NiAuTe (F-43m) by WC => density of states within about 0.2 eV of the Fermi energy 0.530 states/eV per atom, mean magnitude of the group velocity on the Fermi surface 6.072 10⁵ m/s
hcp Ba by DFT-LDA => density of states within about 0.2 eV of the Fermi energy 1.422 states/eV per atom, mean magnitude of the group velocity on the Fermi surface 3.002 10⁵ m/s
VRh3 (Pm-3m), -1.2% uniaxial deformation along [001] by MS1 => density of states within about 0.2 eV of the Fermi energy 0.481 states/eV per atom, mean magnitude of the group velocity on the Fermi surface 5.302 10⁵ m/s, ΔE vs. the undeformed cell 2.841 meV atom⁻¹, uniaxial stress (+ tensile, − compressive) -3.905 GPa
Ba2SrIn (P4mm) by GGA-PBEsol => density of states within about 0.2 eV of the Fermi energy 1.220 states/eV per atom, mean magnitude of the group velocity on the Fermi surface 2.617 10⁵ m/s, Voigt–Reuss–Hill shear modulus 9.43 GPa, Young's modulus E in the Hill approximation 23.21 GPa, c11 28.64 GPa, c12 6.45 GPa
Ti3STe5 (P3m1), keeping the Zr3STe5 lattice by DFT-LDA => density of states within about 0.2 eV of the Fermi energy 0.588 states/eV per atom
ZrTiGe (I4/mmm) by DFT-LDA => density of states within about 0.2 eV of the Fermi energy 0.852 states/eV per atom, relative total energy (P-62m phase taken as zero) 6.52 meV atom⁻¹
BaZn4Si3 (P4/mmm) by r²SCAN => density of states within about 0.2 eV of the Fermi energy 0.209 states/eV per atom
Au2HgGeTe4 (I-42m) by OFR2 => density of states within about 0.2 eV of the Fermi energy 0.136 states/eV per atom
MnCo2Pd (P4mm) by GGA-PBEsol => density of states within about 0.2 eV of the Fermi energy 0.780 states/eV per atom, mean magnitude of the group velocity on the Fermi surface 2.955 10⁵ m/s, spin polarisation near the Fermi level -33.13 %, largest on-site spin moment 3.407 μB
Ba3GeN (Pm-3m) by optB88-vdW => density of states within about 0.2 eV of the Fermi energy 1.397 states/eV per atom
L12 ZrPt3, (001) biaxial strain, ε = +0.75% by r2SCAN+rVV10 => density of states within about 0.2 eV of the Fermi energy 0.142 states/eV per atom, ΔE vs. the undeformed cell 2.016 meV atom⁻¹, mean biaxial stress (tension positive) 2.640 GPa
SrZnAgSn2 (I-4m2), keeping the SrMgAgSn2 lattice by HSE => density of states within about 0.2 eV of the Fermi energy 0.205 states/eV per atom
VMn2 (C2/m) by GGA-PBEsol => density of states within about 0.2 eV of the Fermi energy 1.215 states/eV per atom, spin polarisation near the Fermi level 5.23 %, Voigt–Reuss–Hill shear modulus 126.3 GPa, Young's modulus E in the Hill approximation 327.6 GPa, largest on-site spin moment 0.152 μB, Poisson's ratio (Hill) 0.297
Ag5In (P-6m2) by HSE => density of states within about 0.2 eV of the Fermi energy 0.245 states/eV per atom
BaPt2As (I-42d), -3% uniaxial deformation along [110] by OFR2 (remark: doubtful) => density of states within about 0.2 eV of the Fermi energy 0.291 states/eV per atom
Pb2HgSnSe4 (P2/m) by r2SCAN+rVV10 => density of states within about 0.2 eV of the Fermi energy 0.116 states/eV per atom